Crystal & Space group & System & Theory & Remark & Result & experiment \\
\hline
Cr6NiPt & Pm-3 & - & HSE06 & - & volume 11.7 Å³/atom & - \\
Hf2MoSiC4 & P3m1 & P3m1 order with 30% unlike pairs & PET-MAD-S 1.6 (machine-learned potential) & - & shear modulus (Hill average) 70.77 GPa; Young's modulus (Hill average) 186.4 GPa; elastic constant C11 266.9 GPa; elastic constant C12 108.8 GPa; elastic constant C13 117.8 GPa; elastic constant C33 313.0 GPa & - \\
Mg2AlSbN4 & Pmn21 & - & SevenNet-l3i5+D3(BJ) (machine-learned potential) & - & formation energy -0.78 eV/atom & - \\
Sc3Sb2Te & P-3m1 & - & MACE-MPA-0 (machine-learned potential) & - & volume 25.7 Å³/atom & - \\
Cr3NbHf2N6 & P3m1 & - & HSE06 & - & density of states within about 0.4 eV of the Fermi level 0.191 states/eV per atom; spin polarisation near the Fermi level -19.54 %; largest spin moment on one atom 2.784 μB & - \\
Au2SiSe3 & Cmc21 & - & r2SCAN & - & mean electron effective mass 0.43 m_e & - \\
C6H4F4Br2P2 & P-1 & at 4.5 GPa & HSE06+D3 & - & lattice constant a 5.559 Å; lattice constant b 6.062 Å; lattice constant c 7.889 Å; density 2.750 g/cm³; mean distance to the nearest neighbour 1.331 Å; shortest distance from C to its first shell of neighbours 1.080 Å & - \\
ordered SnS0.5Te0.5 & P4/mmm & - & LDA & - & volume 27.5 Å³/atom & - \\
TaWN & P4/nmm & - & OFR2 & - & volume 12.4 Å³/atom & - \\
Ge7STe6 & R-3m & - & OFR2 & doubtful: it includes the strain energy of another functional's geometry & formation energy -0.05 eV/atom & - \\
Mn2FeAl5 & Amm2 & - & SevenNet-l3i5 (machine-learned potential) & - & lowest optical phonon at the zone centre (negative if imaginary) 87.44 cm⁻¹ & - \\
Mn3AsCl2Br & Pm & - & PBEsol & - & shortest distance from As to its first shell of neighbours 2.445 Å; longest distance from As to its first shell of neighbours 2.464 Å & - \\
TaMoCo4Al2 & P4/mmm & - & OFR2 & - & formation energy -0.38 eV/atom & - \\
La3IrNi2Pb3 & P-62m & - & HSE06 & - & calculated band gap 0.00 eV & - \\
PuAu5 & P6/mmm & - & LDA & - & density of states within about 0.2 eV of the Fermi level 2.582 states/eV per atom; spin polarisation near the Fermi level 86.76 %; largest spin moment on one atom 5.180 μB & - \\
Sc3SbIn2F14 & Imm2 & at 5 GPa & r2SCAN & - & hole mass (harmonic mean over directions) 1.794 m_e & - \\
Na2YBiO4 & P2/m & - & HSE06 & - & calculated smallest direct gap 3.443 eV; hole mass (harmonic mean over directions) 0.987 m_e & - \\
YGeTaO6 & P42nm & on the lattice of ScGeTaO6 & revPBE0 & - & calculated band gap 5.25 eV & - \\
Mn3Si & Fm-3m & biaxially strained by +0.5% in the (001) plane & MACE-MPA-0 (machine-learned potential) & - & energy relative to the unstrained cell 0.357 meV/atom; mean in-plane stress, positive in tension 1.042 GPa & - \\
CdFe2O4 & Imma & - & PBEsol & - & formation energy -1.15 eV/atom & CdFe2O4 (Fd-3m): formation enthalpy = -1065 kJ/mol (298 K) \\
AuCuBi2O2Se2 & P-4m2 & - & r2SCAN & - & volume 18.2 Å³/atom & - \\
ReWS3Se & P3m1 & - & PBEsol & - & net magnetic moment 0.05 μB/atom & - \\
Nb3Si2 & P4/mbm & - & PBEsol & - & volume 15.6 Å³/atom & - \\
TiTaNbN3 & P3m1 & at 9 GPa & PET-OMat-S (machine-learned potential) & - & volume 10.2 Å³/atom & - \\